formula; system; theory; remark; result
amorphous indium gallium oxide with an atomic In:Ga ratio of 1:1; "O atom (bonded to 3 In and 1 Ga; 3.62 Å from the defect) at interstitial H (charge -1; as H on metal; nearest metals Ga at 1.5 Å, In at 1.9 Å, In at 3.1 Å, Ga at 3.2 Å and Ga at 3.2 Å)"; HSE06 on r2SCAN geometries; "such values missed their lab check; a learned potential made the glass; usually not the lowest form at this charge"; C_Q(¹⁷O) 3.66 MHz
amorphous In-Ga-Zn oxide (In:Ga:Zn = 2:2:1); O atom (bonded to 2 In, 1 Ga and 1 Zn at 1.96 to 2.25 Å), defect-free, quenched sample 3; r2SCAN with semicore states; "such values missed their lab check; a learned potential made the glass"; C_Q(¹⁷O) 3.61 MHz
amorphous phase of In-Ga-Zn-O with 1:3:2 cation stoichiometry; "O atom (bonded to 3 Ga; 3.58 Å from the defect) at interstitial H (charge -1; as a hydroxyl; nearest metals Ga at 2.3 Å, Zn at 2.5 Å, Ga at 2.8 Å, Zn at 2.8 Å and Ga at 2.9 Å)"; LAK on r2SCAN geometries; "such values missed their lab check; a learned potential made the glass; metals trap two of the electrons, and in HSE06 such forms are almost never as stable as charge +1; the sign means little, as η is near 1"; C_Q(¹⁷O) 3.55 MHz
amorphous InGaZnO4 of low density (5.53 g/cm³); "O atom (bonded to 2 In and 1 Zn; 2.76 Å from the defect) at an O vacancy holding one H (charge -1; as H on metal; the missing O was bonded to 2 In and 1 Zn; nearest metals In at 2.0 Å, In at 2.1 Å, Zn at 2.7 Å, Zn at 3.5 Å and In at 3.6 Å)"; HSE06 on r2SCAN geometries; "such values missed their lab check; a learned potential made the glass; it may ionize in a larger cell; metals trap two of the electrons, and in HSE06 such forms are almost never as stable as charge +1"; C_Q(¹⁷O) 4.78 MHz
amorphous phase of In-Ga-Zn-O with 1:3:6 cation stoichiometry; "O atom (bonded to 2 Ga and 1 Zn; 3.51 Å from the defect) at an O vacancy holding one H (charge +1; as H on metal; the missing O was bonded to 1 In, 1 Ga and 1 Zn; nearest metals Ga at 2.0 Å, Zn at 2.3 Å, In at 2.7 Å, Zn at 3.3 Å and Zn at 3.5 Å)"; r²SCAN; "such values missed their lab check; a learned potential made the glass; includes a lasting rearrangement of the glass"; "C_Q(¹⁷O) 5.08 MHz; asymmetry ηQ of the quadrupole coupling tensor 0.45"
amorphous phase of In-Ga-Zn-O with 3:1:1 cation stoichiometry; "O atom (bonded to 3 In and 1 Zn; 3.29 Å from the defect) at an O vacancy holding one H (charge +1; as H on metal; the missing O was bonded to 3 In and 1 Ga; nearest metals Ga at 1.7 Å, In at 2.3 Å, In at 2.6 Å, In at 2.7 Å and In at 3.3 Å)"; r²SCAN; "such values missed their lab check; a learned potential made the glass; the sign means little, as η is near 1"; "C_Q(¹⁷O) -2.73 MHz; asymmetry ηQ of the quadrupole coupling tensor 0.97"
amorphous indium zinc oxide with an atomic In:Zn ratio of 1:3; "O atom (bonded to 2 In and 2 Zn; 3.51 Å from the defect) at interstitial H (charge -1; as a hydroxyl; nearest metals Zn at 2.3 Å, Zn at 2.4 Å, Zn at 2.5 Å, Zn at 2.7 Å and Zn at 2.9 Å)"; r²SCAN; "such values missed their lab check; a learned potential made the glass; it may ionize in a larger cell; metals trap two of the electrons, and in HSE06 such forms are almost never as stable as charge +1; includes a lasting rearrangement of the glass"; "C_Q(¹⁷O) 1.74 MHz; asymmetry ηQ of the quadrupole coupling tensor 0.80"
amorphous phase of In-Ga-Zn-O with 5:1:3 cation stoichiometry; "O atom (bonded to 1 Ga and 3 Zn; 3.19 Å from the defect) at an O vacancy holding one H (charge -1; as H on metal; the missing O was bonded to 1 Ga and 2 Zn; nearest metals Zn at 2.0 Å, Zn at 2.0 Å, Ga at 2.1 Å, In at 2.6 Å and Ga at 3.3 Å)"; HSE06 on r2SCAN geometries; "such values missed their lab check; a learned potential made the glass; metals trap two of the electrons, and in HSE06 such forms are almost never as stable as charge +1"; C_Q(¹⁷O) -1.57 MHz